Calculated properties

* low-cristobalite SiO2(101) carrying 4.9 single (Q³) SiOH groups per 100 Å², reaction O-SiH3* + MeNH2 → O-SiH2(NHMe)* + H2 (co-reactant's ligand exchange; following O-H* + SiH3(NiPr2) → O-SiH3* + HNiPr2; the grafted Si is bonded to one O of the surface), 1.63 nm² cell: transition-state theory on HSE06-D3(BJ)//r2SCAN+rVV10 with a CCSD(T) cluster correction (remark: r2SCAN+rVV10 missed its lab check on barriers; a higher saddle may lie on the way) log10 of the rate of crossing the barrier in s⁻¹ (from the gas at 1 Torr, per free site, 100 °C) -9.6, log10 of the rate of crossing the barrier in s⁻¹ (from the gas at 1 Torr, per free site, 200 °C) -7.7, log10 of the rate of crossing the barrier in s⁻¹ (from the gas at 1 Torr, per free site, 300 °C) -6.5, log10 of the rate of crossing the barrier in s⁻¹ (from the gas at 1 Torr, per free site, 400 °C) -5.6, log10 of the rate constant of crossing the barrier in s⁻¹ (from the adsorbed state, 100 °C) -9.4, log10 of the rate constant of crossing the barrier in s⁻¹ (from the adsorbed state, 200 °C) -5.3
* MgF2(110), ligand transfer F* + SiCl3(CH3) → Cl* + SiFCl2(CH3), which hands Cl to a top Mg atom (originally bonded to 5 F), 1.58 nm² cell: transition-state theory on HSE06-D3(BJ)//r2SCAN+rVV10 (remark: r2SCAN+rVV10 missed its lab check on barriers) log10 of the rate of crossing the barrier in s⁻¹ (from the gas at 1 Torr, per free site, 150 °C) 1.5, log10 of the rate of crossing the barrier in s⁻¹ (from the gas at 1 Torr, per free site, 250 °C) 1.3, log10 of the rate of crossing the barrier in s⁻¹ (from the gas at 1 Torr, per free site, 350 °C) 1.2, log10 of the rate constant of crossing the barrier in s⁻¹ (from the adsorbed state, 150 °C) 1.9, log10 of the rate constant of crossing the barrier in s⁻¹ (from the adsorbed state, 250 °C) 3.8, log10 of the rate constant of crossing the barrier in s⁻¹ (from the adsorbed state, 350 °C) 5.1
* clean InP(110) surface, reaction H2O(g) → OH* + H* (dissociative adsorption; OH goes to the In atom and H to the P atom) at two top atoms that face each other across a trough (bare In and bare P), 1.47 nm² cell: transition-state theory on RPBE//r2SCAN+rVV10 (remark: r2SCAN+rVV10 missed its lab check on barriers) log10 of the rate of crossing the barrier in s⁻¹ (from the gas at 1 Torr, per free site, 400 °C) 0.3, log10 of the rate of crossing the barrier in s⁻¹ (from the gas at 1 Torr, per free site, 550 °C) 0.8, log10 of the rate of crossing the barrier in s⁻¹ (from the gas at 1 Torr, per free site, 700 °C) 1.1, log10 of the rate constant of crossing the barrier in s⁻¹ (from the adsorbed state, 400 °C) 7.6, log10 of the rate constant of crossing the barrier in s⁻¹ (from the adsorbed state, 550 °C) 8.6, log10 of the rate constant of crossing the barrier in s⁻¹ (from the adsorbed state, 700 °C) 9.3
* Ge(110), with one F on each top Ge atom, etch step Cl2(g) → Cl (on its neighbour Ge) + Cl (on the site's own Ge), with the surface's Ge-Ge (the named bond) parted (the first reaction of Cl2 near the Ge-Ge chain bond of (*Ge)(*GeF)GeF2; once the site has reacted with 1 F2), 1.36 nm² cell: transition-state theory on rev-vdW-DF2//r2SCAN+rVV10 (remark: r2SCAN+rVV10 missed its lab check on barriers; another bond may react more easily) log10 of the rate of crossing the barrier in s⁻¹ (from the gas at 1 Torr, per free site, 25 °C) 3.1, log10 of the rate of crossing the barrier in s⁻¹ (from the gas at 1 Torr, per free site, 250 °C) 2.7, log10 of the rate of crossing the barrier in s⁻¹ (from the gas at 1 Torr, per free site, 600 °C) 2.7, log10 of the rate constant of crossing the barrier in s⁻¹ (from the adsorbed state, 25 °C) 8.6, log10 of the rate constant of crossing the barrier in s⁻¹ (from the adsorbed state, 250 °C) 10.0, log10 of the rate constant of crossing the barrier in s⁻¹ (from the adsorbed state, 600 °C) 10.7
* clean Ge(001)-2×1, reaction SbH3(g) → SbH2* + H* (dissociative adsorption; SbH2 goes to the Ge atom and H to the Sn atom) at the two atoms of one dimer (bare Ge and bare Sn), 2.56 nm² cell: transition-state theory on RPBE//r2SCAN+rVV10 (remark: r2SCAN+rVV10 missed its lab check on barriers; a barrierless path may exist; a lower path may exist) log10 of the rate of crossing the barrier in s⁻¹ (from the gas at 1 Torr, per free site, 300 °C) -3.0, log10 of the rate of crossing the barrier in s⁻¹ (from the gas at 1 Torr, per free site, 400 °C) -2.3, log10 of the rate of crossing the barrier in s⁻¹ (from the gas at 1 Torr, per free site, 500 °C) -1.7
* clean InN(0001) 2x2, In adatom model, reaction SiH2Cl2(g) → SiH2Cl* + Cl* (dissociative adsorption; SiH2Cl goes to the In adatom and Cl to the In rest atom) at an adatom and the nearest rest atom (bare In and bare In), 1.30 nm² cell: transition-state theory on RPBE//r2SCAN+rVV10 (remark: r2SCAN+rVV10 missed its lab check on barriers; a lower path may exist; its electronic state is in doubt; the path was followed in a higher electronic state) log10 of the rate of crossing the barrier in s⁻¹ (from the gas at 1 Torr, per free site, 400 °C) -5.4, log10 of the rate of crossing the barrier in s⁻¹ (from the gas at 1 Torr, per free site, 550 °C) -4.1, log10 of the rate of crossing the barrier in s⁻¹ (from the gas at 1 Torr, per free site, 700 °C) -3.1
* amorphous Si3N4 with 4.3 NH2 and 4.3 NH per nm², etch step (*N)3SiF + HF(g) → (*N)2SiF2 + *NH (HF breaking the Si-N back bond, with a neighbouring group of the surface as the proton's relay), at the Si that starts bonded to F at 1.60, N at 1.73, N at 1.76 and N at 1.78 Å, whose 1.78 Å bond breaks, 1.16 nm² cell: transition-state theory on RPBE//r2SCAN+rVV10 (remark: r2SCAN+rVV10 missed its lab check on barriers; a higher saddle may lie on the way; its edge-sharing tetrahedra may be unusually reactive; one patch of a glass that a learned potential made; one site of one small amorphous model; the surface is metastable, as it has a lower form) log10 of the rate of crossing the barrier in s⁻¹ (from the gas at 1 Torr, per free site, 250 °C) -8.7, log10 of the rate of crossing the barrier in s⁻¹ (from the gas at 1 Torr, per free site, 600 °C) -4.4, log10 of the rate constant of crossing the barrier in s⁻¹ (from the adsorbed state, 25 °C) -14.5, log10 of the rate constant of crossing the barrier in s⁻¹ (from the adsorbed state, 250 °C) -3.2, log10 of the rate constant of crossing the barrier in s⁻¹ (from the adsorbed state, 600 °C) 2.8
* bare α-Al2O3(0001), reaction SiH4 → SiH3* + H* (dissociative adsorption), 1.37 nm² cell: transition-state theory on rev-vdW-DF2//r2SCAN+rVV10 (remark: r2SCAN+rVV10 missed its lab check on barriers; other bonds change too) log10 of the rate of crossing the barrier in s⁻¹ (from the gas at 1 Torr, per free site, 100 °C) 3.8, log10 of the rate of crossing the barrier in s⁻¹ (from the gas at 1 Torr, per free site, 200 °C) 3.4, log10 of the rate of crossing the barrier in s⁻¹ (from the gas at 1 Torr, per free site, 300 °C) 3.2, log10 of the rate of crossing the barrier in s⁻¹ (from the gas at 1 Torr, per free site, 400 °C) 3.0, log10 of the rate constant of crossing the barrier in s⁻¹ (from the adsorbed state, 100 °C) 7.7, log10 of the rate constant of crossing the barrier in s⁻¹ (from the adsorbed state, 200 °C) 8.5
* clean β2(2×4) reconstruction of InAs(001), reaction Ga(CH3)3(g) → Ga(CH3)2* + CH3* (dissociative adsorption) at the two atoms of one dimer (bare As and bare As), the dimer is a top one, 2.96 nm² cell: transition-state theory on rev-vdW-DF2//r2SCAN+rVV10 (remark: r2SCAN+rVV10 missed its lab check on barriers) log10 of the rate of crossing the barrier in s⁻¹ (from the gas at 1 Torr, per free site, 400 °C) -4.5, log10 of the rate of crossing the barrier in s⁻¹ (from the gas at 1 Torr, per free site, 550 °C) -3.4, log10 of the rate of crossing the barrier in s⁻¹ (from the gas at 1 Torr, per free site, 700 °C) -2.7, log10 of the rate constant of crossing the barrier in s⁻¹ (from the adsorbed state, 400 °C) 4.1, log10 of the rate constant of crossing the barrier in s⁻¹ (from the adsorbed state, 550 °C) 5.8, log10 of the rate constant of crossing the barrier in s⁻¹ (from the adsorbed state, 700 °C) 6.9
* (-111) surface of β-ZrF4, ligand transfer F* + B(CH3)3 → CH3* + BF(CH3)2, which hands CH3 to a top Zr atom (originally bonded to 6 F), 1.80 nm² cell: transition-state theory on RPBE//r2SCAN+rVV10 (remark: r2SCAN+rVV10 missed its lab check on barriers; a lower path may exist) log10 of the rate of crossing the barrier in s⁻¹ (from the gas at 1 Torr, per free site, 150 °C) -19.4, log10 of the rate of crossing the barrier in s⁻¹ (from the gas at 1 Torr, per free site, 250 °C) -15.7, log10 of the rate of crossing the barrier in s⁻¹ (from the gas at 1 Torr, per free site, 350 °C) -13.2
* (2×1) Si(100) with one hydrogen atom chemisorbed on each atom of the surface dimers, etch step H2O2(g) → H2O (near the surface, with no covalent bond to it) + O (on the site's neighbour Si and a further Si), with the surface's Si-Si parted (the first reaction of H2O2 near the Si-Si back bond of (*Si)2(*SiH)SiH; biaxially strained by -2%), 1.14 nm² cell: transition-state theory on RPBE//r2SCAN+rVV10 (remark: r2SCAN+rVV10 missed its lab check on barriers; another bond may react more easily) log10 of the rate of crossing the barrier in s⁻¹ (from the gas at 1 Torr, per free site, 25 °C) -14.0, log10 of the rate of crossing the barrier in s⁻¹ (from the gas at 1 Torr, per free site, 250 °C) -6.8, log10 of the rate of crossing the barrier in s⁻¹ (from the gas at 1 Torr, per free site, 600 °C) -2.8
* bare In0.5Ga0.5As(110), etch step *AsH + HBr(g) → Br (on 1 In) + *AsH-H (HBr splitting its H-Br bond; once the site has reacted with 1 HBr), 1.46 nm² cell: transition-state theory on rev-vdW-DF2//r2SCAN+rVV10 (remark: not checked against measurements; a barrierless path may exist; a lower path may exist; the alloy is an ordered stand-in) log10 of the rate of crossing the barrier in s⁻¹ (from the gas at 1 Torr, per free site, 250 °C) 2.8, log10 of the rate of crossing the barrier in s⁻¹ (from the gas at 1 Torr, per free site, 600 °C) 3.1, log10 of the rate constant of crossing the barrier in s⁻¹ (from the adsorbed state, 25 °C) 1.6, log10 of the rate constant of crossing the barrier in s⁻¹ (from the adsorbed state, 250 °C) 6.6, log10 of the rate constant of crossing the barrier in s⁻¹ (from the adsorbed state, 600 °C) 9.4
* LaF3(0001) facet, ligand transfer F* + Zn(CH3)2 → CH3* + ZnF(CH3), which hands CH3 to a top La atom (originally bonded to 9 F), 1.33 nm² cell: transition-state theory on ωB97M-V//r2SCAN+rVV10 (remark: r2SCAN+rVV10 missed its lab check on barriers; a lower path may exist; the products lie above the transition state) log10 of the rate of crossing the barrier in s⁻¹ (from the gas at 1 Torr, per free site, 150 °C) -14.3, log10 of the rate of crossing the barrier in s⁻¹ (from the gas at 1 Torr, per free site, 250 °C) -11.2, log10 of the rate of crossing the barrier in s⁻¹ (from the gas at 1 Torr, per free site, 350 °C) -9.1, log10 of the rate constant of crossing the barrier in s⁻¹ (from the adsorbed state, 150 °C) -10.5, log10 of the rate constant of crossing the barrier in s⁻¹ (from the adsorbed state, 250 °C) -6.0, log10 of the rate constant of crossing the barrier in s⁻¹ (from the adsorbed state, 350 °C) -2.9
* pristine anatase TiO2(001), etch step *TiF3 + HF(g) → *TiF3-F + H (on 1 OH) (HF splitting its H-F bond; once the site has reacted with 3 HF), 1.28 nm² cell: transition-state theory on RPBE//r2SCAN+rVV10 (remark: not checked against measurements; the surface is metastable, as it has a lower form) log10 of the rate of crossing the barrier in s⁻¹ (from the gas at 1 Torr, per free site, 600 °C) 1.7, log10 of the rate constant of crossing the barrier in s⁻¹ (from the adsorbed state, 25 °C) 9.3
* Si0.5Ge0.5(100)-(2×1) surface, each dimer atom capped by one H, etch step H2O2(g) → H2O (near the surface, with no covalent bond to it) + O (on the site's own Ge and its neighbour Si), with the surface's Ge-Si (the named bond) parted (the first reaction of H2O2 near the Ge-Si dimer bond of (*Si)2(*SiH)GeH), near the site: one Si atom starts bonded to H at 1.49, Ge at 2.38, Ge at 2.39, Ge at 2.44 Å, 1.22 nm² cell: transition-state theory on rev-vdW-DF2//r2SCAN+rVV10 (remark: r2SCAN+rVV10 missed its lab check on barriers; another bond may react more easily; one random arrangement of the alloy) log10 of the rate of crossing the barrier in s⁻¹ (from the gas at 1 Torr, per free site, 25 °C) -2.6, log10 of the rate of crossing the barrier in s⁻¹ (from the gas at 1 Torr, per free site, 250 °C) -0.4, log10 of the rate of crossing the barrier in s⁻¹ (from the gas at 1 Torr, per free site, 600 °C) 0.9, log10 of the rate constant of crossing the barrier in s⁻¹ (from the adsorbed state, 25 °C) 4.1, log10 of the rate constant of crossing the barrier in s⁻¹ (from the adsorbed state, 250 °C) 7.4
* clean GaSb(110) surface, reaction PH3(g) → PH2* + H* (dissociative adsorption; PH2 goes to the Ga atom and H to the Sb atom) at two bonded surface atoms (bare Ga and bare Sb), 1.58 nm² cell: transition-state theory on r2SCAN+rVV10 (remark: this method missed its lab check on barriers) log10 of the rate of crossing the barrier in s⁻¹ (from the gas at 1 Torr, per free site, 400 °C) -1.9, log10 of the rate of crossing the barrier in s⁻¹ (from the gas at 1 Torr, per free site, 550 °C) -1.0, log10 of the rate of crossing the barrier in s⁻¹ (from the gas at 1 Torr, per free site, 700 °C) -0.3, log10 of the rate constant of crossing the barrier in s⁻¹ (from the adsorbed state, 400 °C) 2.7, log10 of the rate constant of crossing the barrier in s⁻¹ (from the adsorbed state, 550 °C) 4.6, log10 of the rate constant of crossing the barrier in s⁻¹ (from the adsorbed state, 700 °C) 5.9